| formula | space group | functional | reflectance at 450 nm [%] | reflectance at 550 nm [%] | reflectance at 633 nm [%] | reflectance at 650 nm [%] |
|---|---|---|---|---|---|---|
| Y3GaTe2 | Immm | r2SCAN+rVV10 | 34 | 34 | 37 | 38 |
| VMnRuRh | F-43m | r²SCAN | 64 | 65 | 66 | 66 |
| InBi | P4/nmm | r2SCAN+rVV10 | 61 | 73 | 75 | 74 |
| CeRh2Si | Cmcm | r²SCAN | 55 | 54 | 53 | 53 |